First-principles data

Formula & Symmetry & Theory & Result & experiment \\
\hline
C14H38N4NiO10 & No. 2 & r²SCAN+rVV10 & electron mass (at 8° from a) 41 m_e & - \\
Mg2Nb2VO8 & C2/c & r²SCAN+U & electron mass (at 11° from the normal to the ab plane) 3.0 m_e; electron mass (at 11° from a) 4.5 m_e; electron mass (along b) 11 m_e & - \\
BaCrTeO6 & C2 & r²SCAN & electron mass (at 7° from [101]) 8.6 m_e & - \\
C5H9DyN2O8 & No. 20 & r²SCAN+rVV10 & electron mass (along c) 3.0 m_e; electron mass (along a) 7.6 m_e & - \\
CuAgSe & No. 8 & r²SCAN & electron mass (along b) 0.25 m_e; electron mass (at 12° from the normal to the ab plane) 0.26 m_e; electron mass (at 12° from a) 0.41 m_e & - \\
SnGd2S5 & No. 55 & r²SCAN & electron mass (along c) 0.20 m_e; electron mass (along b) 0.22 m_e; electron mass (along a) 0.46 m_e & - \\
15R-ZnS & R3m & r²SCAN & electron mass (in the ab plane) 0.22 m_e; electron mass (along c) 0.19 m_e & ZnS (wurtzite, P63mc): electron mass 0.28 m_e (in the basal plane), electron mass 0.28 m_e (along c) \\
AgBS2O8 & No. 130 & r²SCAN & electron mass (in the ab plane) 0.68 m_e; electron mass (along c) 0.79 m_e & - \\
AmTiSiO5 & Cc & r²SCAN+U & electron mass (along b) 14 m_e; electron mass (along a) 23 m_e & - \\
C17H16O4S & No. 9 & r²SCAN+rVV10 & electron mass (along b) 6.1 m_e; electron mass (at 16° from c) 26 m_e; electron mass (at 16° from the normal to the bc plane) 44 m_e & - \\
Ca5V3O12Cl & P63/m & r²SCAN & electron mass (in the ab plane) 18 m_e; electron mass (along c) 8.2 m_e & - \\
SrAl2H8 & C2/m & r²SCAN & electron mass (at 5° from the normal to the ab plane) 0.35 m_e; electron mass (at 5° from a) 0.81 m_e; electron mass (along b) 0.84 m_e & - \\